[PBEsol + non-self-consistent spin-orbit coupling on rescaled r2SCAN geometries] platinum dialuminide (Fm-3m, #225): bulk electronic density of states at EF = 0.395 states/(eV atom)